SevenNet-l3i5+D3(BJ) (machine-learned potential) predicts that substitutional Pb on the Al site (site 3 of 5) in rhombohedral Al₅As₃P₂ (R3m) (sublattice concentration 1/15) has a substitutional energy of 1.78 eV.
optB86b-vdW predicts that substitutional Al on the B site in a sheet of BP (sublattice concentration 1/16) (remark: doubtful: it includes the strain energy of another functional's geometry) has a substitutional energy of 1.08 eV.
r2SCAN+rVV10 gives substitutional Pb on the Cr site in hexagonal Cr₂P₃W (P6̄m2) (sublattice concentration 1/8) a substitutional energy of 6.08 eV.
PBEsol gives substitutional F on the O site (site 6 of 6) in orthorhombic HfO₈Zr₃ (Pmm2) (sublattice concentration 1/16) (remark: doubtful: it includes the strain energy of another functional's geometry) a substitutional energy of 1.43 eV.